First-principles data

Formula & Symmetry & System & lab value & Method & Remark & Result \\
\hline
trigonal TiYAl₂O₆ & P3̄m1 & +6.75% [11̄00]/[0001] shear strain & - & DFT (LDA) & doubtful: the average over energy may be far from the value at the Fermi level itself, and can even change the other way & density of states within about 0.2 eV of the Fermi level 0.314 states/eV per atom \\
orthorhombic MoPd₂Co₃Si₃ & Amm2 & - & - & optB88-vdW & - & density of states within about 0.2 eV of the Fermi level 0.747 states/eV per atom \\
monoclinic Co₂Pt₂PdNi & C2/m & biaxial ε_∥ = -0.5%, (001) plane & - & DFT-PBE & - & density of states within about 0.2 eV of the Fermi level 1.089 states/eV per atom; spin polarisation near the Fermi level -59.52 %; largest spin moment on one atom 1.934 μB; energy relative to the unstrained cell 0.716 meV/atom; mean in-plane stress, positive in tension -1.677 GPa \\
C15 YFe₂ & - & -4.5% biaxial strain parallel to (111), zero out-of-plane strain & unstrained YFe2 (cubic, Fd-3m): ordered moment 1.77 μB (for Fe, from net magnetization and neutron Y moment) & DFT-PBE & - & density of states within about 0.2 eV of the Fermi level 0.857 states/eV per atom; spin polarisation near the Fermi level 3.77 %; largest spin moment on one atom 1.675 μB; mean in-plane stress, positive in tension -13.53 GPa \\
monoclinic Ta₄VCN₄ & Cm & -1.5% uniaxial strain parallel to [001] & - & DFT-PBE & - & density of states within about 0.2 eV of the Fermi level 0.404 states/eV per atom; energy relative to the unstrained cell 3.840 meV/atom; uniaxial stress, positive in tension -7.364 GPa \\
tetragonal Hf₂ZrC₃ & I4/mmm & at the lattice parameters of Hf₂TiC₃ & - & DFT-PBEsol & - & density of states within about 0.2 eV of the Fermi level 0.134 states/eV per atom \\
monoclinic PdNi₇ & P2/m & - & - & DFT-PBEsol & - & density of states within about 0.2 eV of the Fermi level 1.651 states/eV per atom; spin polarisation near the Fermi level -78.73 %; largest spin moment on one atom 0.675 μB \\
rhombohedral BaZrO₂ & R3m & -1% uniaxial strain parallel to [0001] & - & DFT-PBEsol & doubtful & density of states within about 0.2 eV of the Fermi level 0.296 states/eV per atom \\
hexagonal Mn₃Fe₃Sn₂ & P6̄m2 & biaxial ε_∥ = +1.5%, (0001) plane & - & DFT-r2SCAN & - & density of states within about 0.2 eV of the Fermi level 0.821 states/eV per atom; spin polarisation near the Fermi level -44.46 %; largest spin moment on one atom 3.252 μB \\
Au & Fm-3m & - & - & LDA+SOC & - & density of states within about 0.2 eV of the Fermi level 0.293 states/eV per atom; mean Fermi velocity 13.00 10⁵ m/s \\
cubic BaTaO₃ & Pm3̄m & - & - & DFT (LDA) & - & density of states within about 0.2 eV of the Fermi level 0.225 states/eV per atom; shear modulus (Hill average) 105.8 GPa; Young's modulus (Hill average) 271.7 GPa; elastic constant C11 414.0 GPa; elastic constant C12 108.6 GPa; elastic constant C44 82.40 GPa \\
ReSSe & R3m & - & - & WC & - & density of states within about 0.2 eV of the Fermi level 0.672 states/eV per atom; mean Fermi velocity 3.618 10⁵ m/s \\
trigonal NbMoCN & P3m1 & biaxial ε_∥ = -2.4%, (0001) plane & - & DFT-r2SCAN & - & density of states within about 0.2 eV of the Fermi level 0.235 states/eV per atom \\
NbPt2S2Te4 & P3m1 & -1% biaxial strain in the (0001) plane & - & DFT-PBEsol & - & density of states within about 0.2 eV of the Fermi level 0.546 states/eV per atom \\
rhombohedral AgInSe₂ & R3̄m & +1.6% uniaxial strain parallel to [11̄00] & - & DFT (LDA) & - & density of states within about 0.2 eV of the Fermi level 0.374 states/eV per atom; mean Fermi velocity 4.897 10⁵ m/s \\
SrZrPd4Ga4 & P4mm & -3% biaxial strain in the (001) plane & - & DFT-PBE & - & density of states within about 0.2 eV of the Fermi level 0.592 states/eV per atom; energy relative to the unstrained cell 9.305 meV/atom; mean in-plane stress, positive in tension -2.723 GPa \\
orthorhombic MnFePd₃Co₃ & Amm2 & - & - & DFT-PBEsol & - & density of states within about 0.2 eV of the Fermi level 0.973 states/eV per atom; spin polarisation near the Fermi level -58.72 %; largest spin moment on one atom 3.349 μB \\
TiCo & Pm-3m & -0.75% biaxial strain in the (001) plane & - & DFT-PBEsol & - & density of states within about 0.2 eV of the Fermi level 1.147 states/eV per atom; mean Fermi velocity 3.161 10⁵ m/s; spin polarisation near the Fermi level 9.90 %; largest spin moment on one atom 0.682 μB; energy relative to the unstrained cell 1.218 meV/atom; mean in-plane stress, positive in tension -1.100 GPa \\
BaHfSb2 & I4/mmm & - & - & DFT-PBEsol & - & density of states within about 0.2 eV of the Fermi level 0.830 states/eV per atom \\
rhombohedral SnGe₅Si₂ & R3m & biaxial ε_∥ = +1.5%, (0001) plane & - & DFT (LDA) & - & density of states within about 0.2 eV of the Fermi level 0.027 states/eV per atom; energy relative to the unstrained cell 5.052 meV/atom; mean in-plane stress, positive in tension 2.389 GPa \\
cubic Al & Im3̄m & - & - & DFT (LDA) & - & density of states within about 0.2 eV of the Fermi level 0.423 states/eV per atom; mean Fermi velocity 16.57 10⁵ m/s \\
hexagonal PrHg₂ & P6/mmm & +3.6% [11̄00]/[0001] shear strain & - & SCAN & not the ground state; doubtful: it relaxed to a cell whose proportions differ from the given one's by over 8% & density of states within about 0.2 eV of the Fermi level 1.138 states/eV per atom; mean Fermi velocity 2.596 10⁵ m/s; spin polarisation near the Fermi level 66.64 %; largest spin moment on one atom 2.230 μB; energy relative to the unstrained cell -10.45 meV/atom; shear stress 0.550 GPa \\
NbWS3Se & P3m1 & - & - & GFN1-xTB (tight binding) & - & density of states within about 0.2 eV of the Fermi level 0.772 states/eV per atom; elastic constant C11 152.0 GPa; elastic constant C12 34.52 GPa; elastic constant C13 13.98 GPa; elastic constant C33 108.2 GPa; elastic constant C44 -0.87 GPa \\
hexagonal TaC & P6₃/mmc & - & - & DFT-PBE & - & density of states within about 0.2 eV of the Fermi level 0.449 states/eV per atom \\
cubic Hg₂O & Pn3̄m & - & - & DFT-PBEsol & doubtful & density of states within about 0.2 eV of the Fermi level 0.229 states/eV per atom \\
BaMnAu2 & P4/mmm & -0.5% biaxial strain in the (110) plane & - & DFT-PBE & - & density of states within about 0.2 eV of the Fermi level 0.642 states/eV per atom; mean Fermi velocity 5.003 10⁵ m/s; spin polarisation near the Fermi level -43.06 %; largest spin moment on one atom 4.187 μB \\
trigonal Cu₂MgSiS₄ & P3̄m1 & - & - & DFT-PBE & - & density of states within about 0.2 eV of the Fermi level 0.428 states/eV per atom \\
rhombohedral ZrV₄N₅ & R3̄m & - & - & AM05 & - & density of states within about 0.2 eV of the Fermi level 0.685 states/eV per atom \\
alpha-WB & I41/amd & -3% uniaxial strain along [001] & - & DFT-r2SCAN & - & density of states within about 0.2 eV of the Fermi level 0.282 states/eV per atom; energy relative to the unstrained cell 15.73 meV/atom; uniaxial stress, positive in tension -16.50 GPa \\
Zr₂AlN MAX phase & - & biaxial ε_∥ = +0.8%, (0001) plane & - & DFT-PBE & - & density of states within about 0.2 eV of the Fermi level 0.383 states/eV per atom; energy relative to the unstrained cell 1.781 meV/atom; mean in-plane stress, positive in tension 2.168 GPa \\
orthorhombic FePt₂Ni & Pmmm & - & - & DFT-PBE & - & density of states within about 0.2 eV of the Fermi level 1.007 states/eV per atom; mean Fermi velocity 3.228 10⁵ m/s; spin polarisation near the Fermi level -43.24 %; largest spin moment on one atom 3.050 μB \\
tetragonal BaCu₃Ga₄ & P4/mmm & biaxial ε_∥ = +1.5%, (001) plane & - & WC & - & density of states within about 0.2 eV of the Fermi level 0.445 states/eV per atom \\